First-principles data

AuInO2 (#166) (for T = 600 K) was studied in DFT-r2SCAN, where its median mean free path of heat-carrying phonons equals 29 nm, its thermal-conductivity-weighted median phonon group velocity equals 2.3 km/s and its τ_median of heat-conducting phonons equals 12 ps.
Within HSE06 with spin–orbit coupling, free holes in Zn2Pt3O8 (#12) is found to have a highest power factor normalised by the relaxation time at 300 K of 8.8 ×10¹⁰ W/(m K² s), a highest power factor normalised by the relaxation time at 600 K of 19 ×10¹⁰ W/(m K² s) and a highest power factor normalised by the relaxation time at 900 K of 24 ×10¹⁰ W/(m K² s).
Ba2(CO3)F2 (#60) (for T = 300 K) was studied in DFT-r2SCAN, where its lattice thermal conductivity along the a axis within a single 100 nm grain equals 1.0 W/(m·K), its lattice thermal conductivity κ_L of an individual 100 nm crystallite along the b axis equals 1.3 W/(m·K) and its lattice thermal conductivity κ_L of an individual 100 nm crystallite along the c axis equals 1.1 W/(m·K).
Within r²SCAN+U, Ca4VF10 (#12) is found to have an rms displacement of Ca along the a axis at 298 K of 0.083 Å, an rms displacement u_rms of Ca along [010] at T = 298 K of 0.077 Å, a √⟨u_c²⟩ of Ca at 298 K of 0.079 Å, an rms displacement of V along the a axis at 298 K of 0.082 Å, an rms displacement u_rms of V along [010] at T = 298 K of 0.084 Å and a √⟨u_c²⟩ of V at 298 K of 0.075 Å.
Within DFT-r2SCAN, Ti3WN4 (#221) is found to have a shortest Ti–N bond length of 2.13 Å and a shortest W–N bond length of 2.13 Å.
Within r²SCAN+rVV10, Ca(NH3)2(BH4)2 (#60) is found to have an rms atomic displacement of calcium per Cartesian direction at 298 K of 0.130 Å, an rms atomic displacement of boron per Cartesian direction at 298 K of 0.148 Å, an rms atomic displacement of nitrogen per Cartesian direction at 298 K of 0.164 Å and an rms atomic displacement of hydrogen per Cartesian direction at 298 K of 0.257 Å.
Within r²SCAN with spin–orbit coupling, free holes in MgZn2S3 (#36) is found to have a Seebeck coefficient at 600 K and a carrier concentration of 1e+18 cm⁻³ of 707 μV K⁻¹, a Seebeck coefficient at 600 K and a carrier concentration of 1e+19 cm⁻³ of 509 μV K⁻¹, a Seebeck coefficient at 600 K and a carrier concentration of 1e+20 cm⁻³ of 314 μV K⁻¹ and a Seebeck coefficient at 600 K and a carrier concentration of 1e+21 cm⁻³ of 139 μV K⁻¹.
Ba2SrGa2As4 (C2/m) (at 300 K) was studied in r²SCAN+rVV10, where its median group velocity of heat-carrying phonons along the direction of highest thermal conductivity equals 1.3 km/s and its median lifetime of heat-carrying phonons along the direction of highest thermal conductivity equals 7.6 ps.
Ba2PdCuP2 (#187) was studied in DFT-r2SCAN, where its ħω_p equals 3.3 eV, its Fermi velocity v_F (rms) equals 0.66 ×10⁶ m/s, its ω_log equals 16 meV, its Allen–Dynes root-mean-square phonon frequency ω_2 equals 21 meV, its electron-phonon coupling constant λ times mean square phonon energy equals 140 meV² and its median phonon energy weighted by α²F(ω)/ω equals 13 meV.
Within r²SCAN with spin–orbit coupling, DyIr3B2 (P6/mmm) (remark: The undoped crystal's own electrons and holes change the coefficient by 10 μV/K or more up to 10²¹ per cm³ at 300 K, up to 10²¹ at 600 K and up to 10²¹ at 900 K, and the second set's often at heavier doping and lower temperature too. Those values, of which some even have their sign reversed, hang on the overlap, and on giving electrons and holes the same relaxation time. r2SCAN can close a real gap. In the DFT code and without spin-orbit coupling, HSE06 gives these bands no gap) is found to have an intrinsic electrical conductivity divided by the relaxation time at 300 K of 350 ×10¹⁸ per Ω m s, an intrinsic electrical conductivity divided by the relaxation time at 600 K of 360 ×10¹⁸ per Ω m s and an intrinsic electrical conductivity divided by the relaxation time at 900 K of 360 ×10¹⁸ per Ω m s.
Within r²SCAN with spin–orbit coupling, holes in BiMgO3 (P21/c) is found to have a highest power factor normalised by the relaxation time at 300 K of 14 ×10¹⁰ W/(m K² s), a highest power factor normalised by the relaxation time at 600 K of 23 ×10¹⁰ W/(m K² s) and a highest power factor normalised by the relaxation time at 900 K of 26 ×10¹⁰ W/(m K² s).
Within DFT-r2SCAN, LiLa2RuO6 (#14) (for T = 300 K) is found to have a lattice thermal conductivity along the a axis within a single 100 nm grain of 2.4 W/(m·K), a lattice thermal conductivity κ_L of an individual 100 nm crystallite along the b axis of 1.8 W/(m·K) and a lattice thermal conductivity κ_L of an individual 100 nm crystallite along the c axis of 2.5 W/(m·K).